First-principles data

Q: What does PBEsol give for a pair made of a nitrogen interstitial and an aluminum vacancy in IrAl [Pm-3m] (remark: not checked against measurements; a lower pair with a displaced host atom isn't counted; only metastable, as the same atoms are lower as a pair)?
A: The relative formation energy of N (most stable site = 0) under extreme Ir-rich conditions, at which a native defect forms at no energy cost is 2.66 eV, the relative formation energy of N (most stable site = 0) under extreme Al-rich conditions, at which a native defect forms at no energy cost is 2.99 eV and the E<sub>f</sub> − E<sub>f</sub>,min for N sites at mid-range chemical potentials is 2.83 eV.

Q: What does r2SCAN give for a pair made of a nitrogen interstitial and an aluminum vacancy in Al<sub>2</sub>Ti [Cmmm] (vacancy on the 2d Al site, in a hole beside the vacant site, with the a axis shorter than b) (remark: not checked against measurements)?
A: The relative formation energy of N (most stable site = 0) under extreme Al-rich conditions, at which a native defect forms at no energy cost is 1.88 eV, the relative formation energy of N (most stable site = 0) under extreme Ti-rich conditions, at which a native defect forms at no energy cost is 1.11 eV and the E<sub>f</sub> − E<sub>f</sub>,min for N sites at mid-range chemical potentials is 1.49 eV.